Simulation summary

formula; case; functional; remark; result
an O vacancy near the interface of SiO2 on relaxed Si0.25Ge0.75(001); 4.0 Å into the amorphous SiO2 from interface 1, at a site bonded to 2 Si; hybrid DFT (HSE06); "one site in one model; one charge is only metastable; not converged with the cell's size; this method missed its lab check"; "transition level above valence band of amorphous SiO2 (+2/0) 2.56 eV; transition level below conduction band of amorphous SiO2 (+2/0) 4.91 eV"
a Ge dangling bond (backed by three Ge) near the interface of SiO2 on Ge(001); 1.0 Å into the Ge from interface 2; hybrid DFT (HSE06); "one site in one model; one charge is only metastable; this method failed its lab check on Si and SiC"; "transition level above valence band of amorphous SiO2 (0/-1) 3.69 eV; transition level below conduction band of amorphous SiO2 (0/-1) 3.78 eV"
a Ga vacancy near the interface of SiO2 on GaN(1-100); 1.5 Å into the GaN from interface 2, at a site bonded to 4 N; hybrid DFT (HSE06); "one site in one model; the defect moves or rebonds away from this site; this method missed its lab check"; "transition level above valence band of amorphous SiO2 (+1/0) 2.17 eV; transition level below conduction band of amorphous SiO2 (+1/0) 5.31 eV"
near-interfacial H_i defect in the SiO₂-on-Si(001) structure (model #2); depth 1.3 Å in Si (interface 1), bonded to 2 Si in charge state +1 and to 1 Si in charge state -1; hybrid DFT (HSE06); "one site in one model; this method missed its lab check"; "transition level above valence band of amorphous SiO2 (0/-1) 4.65 eV; transition level below conduction band of amorphous SiO2 (0/-1) 2.82 eV"
interstitial H near the interface of orthorhombic HfO2(100) on amorphous SiO2; 4.0 Å into the orthorhombic HfO2 from interface 2, bonded to 1 O at charge +1, bonded to 3 Hf at charge -2; hybrid DFT (HSE06); "one site in one model; a metastable level; the H stays a proton, with its electrons on the stack's own atoms; this method missed its lab check"; "transition level above valence band of amorphous SiO2 (0/-1) 2.75 eV; transition level below conduction band of amorphous SiO2 (0/-1) 4.72 eV"
a Ge vacancy near the interface of SiO2 on Si0.75Ge0.25(110) strained to Si; 2.9 Å into the Si0.75Ge0.25 from interface 1, at a site bonded to 1 Ge + 3 Si; hybrid DFT (HSE06); "one site in one model; one charge is only metastable; the defect moves or rebonds away from this site; not converged with the cell's size; this method missed its lab check"; "transition level above valence band of amorphous SiO2 (-2/-3) 5.08 eV; transition level below conduction band of amorphous SiO2 (-2/-3) 2.40 eV"